DFT results

With r²SCAN, we obtain for Hf substituting for Nb in Nb2W2Mo (I4/mmm) (10% Hf) a density of states N(E) averaged over approximately EF ± 0.4 eV of 0.557 states/eV per atom.
With MACE-MPA-0+D3(BJ) (machine-learned potential), we obtain for monoclinic ordered GaAs0.25P0.25Sb0.5 (Pm) a vL (polycrystal) of 4.629 km/s, a transverse acoustic velocity vT in polycrystalline form of 2.551 km/s and a Debye temperature (elastic) of 289.8 K.
With MACE-MPA-0 (machine-learned potential), we obtain for orthorhombic CoNiGeSi (Pmc21) a Hill-averaged shear modulus GH of 65.94 GPa, a Hill-averaged Young's modulus of 173.8 GPa, a Poisson's ratio (Voigt–Reuss–Hill average) of 0.318, a vL (polycrystal) of 5.870 km/s, a transverse acoustic velocity vT in polycrystalline form of 3.035 km/s and a Debye temperature (elastic) of 434.0 K.
With GGA-PBE, we obtain for a (100)-oriented surface of monoclinic ordered Hf0.5Zr0.5Si (P21/c) (d_slab = 12.2 Å) a density of states N(E) averaged over approximately EF ± 0.2 eV of 0.465 states/eV per atom.
With HSE06@PBE, we obtain for an ultrathin sheet of ordered W0.5Mo0.5STe a calculated Eg of 1.6 eV.
Calculations on D023 HfAl3 with AM05 yield a calculated Eg of 0.0 eV. Measurements on it find a band gap of 0 eV (metallic, no gap).
Calculations on a (010)-oriented surface of orthorhombic ordered Ta0.5Nb0.5WO4 (Cmmm) (d_slab = 3.5 Å) with DFT-LDA yield a workfunction of 5.2 eV.
Calculations on tetragonal ordered Sc0.5In0.5N (P4/mmm) with GGA-PBE yield an average electron effective mass of 0.12 m₀.
With GGA-PBEsol, we obtain for a neutral O interstitial in Ge2N2O (Cmc21) (30-atom cell) a calculated width of the largest electronic gap close to EF of 2.193 eV and a calculated HOMO-LUMO gap of 2.193 eV.
Calculations on thortveitite (Sc2Si2O7) with HSE03 yield a calculated Eg of 6.2 eV.
With GGA-PBE, we obtain for the Ta_Ti defect in monoclinic TiAl3 (C2/m) (1/8 substitution) a substitution energy of 0.6 eV.
Calculations on the (11-20) surface of In3Ga2P4As (R3m) (8.2 Å film) with GGA-PBE yield a mean nearest-neighbor separation of 2.457 Å, a film thickness t from the outermost nuclear positions of 7.200 Å and a shortest interatomic distance of 2.350 Å.